Calculated properties

compound; symmetry; functional; remark; formation energy [eV/atom]; expt.
RhNiIn2; Fm-3m, no. 225; PET-OMat-S (machine-learned potential); -; -0.21; -
orthorhombic lead(II) oxide; -; DFT-LDA; doubtful: it includes the strain energy of another functional's geometry; -1.27; formation enthalpy -217.3 kJ/mol (massicot (yellow), 298.15 K)
ScSi2 (scandium disilicide); P6/mmm, no. 191; DFT-LDA; -; -0.47; -
GdTeF; P4/nmm, no. 129; r2SCAN meta-GGA; -; -2.80; -
MgZr2C; P63/mmc, no. 194; HSE06 hybrid DFT; doubtful: it includes the strain energy of another functional's geometry; -0.57; -
K3H2F; Immm, no. 71; SevenNet-l3i5 (machine-learned potential); -; -1.06; -
SrPdAlSi2; I-4m2; SevenNet-0 (machine-learned potential); -; -0.60; -
Ta2VFeCo2; C2/m, no. 12; HSE06 hybrid DFT; -; 0.20; -